Simulation summary

HSE06 predicts that a (10-10) film of Mn3Sn (about 9 Å thick, with Pt for the outermost Sn) has a magnetic moment of 3.01 μB per atom.
PBEsol predicts that a (100)-oriented surface of AmOCl (P4/nmm, No. 129) (d_slab = 7.9 Å) has a magnetic moment of 2.00 μB per atom.
rev-vdW-DF2 gives Ce2GeBr2 (P-3m1) a magnetic moment of 0.36 μB per atom.
AM05 gives TaMnRh₆ (P4/mmm, No. 123) a magnetic moment of 0.37 μB per atom.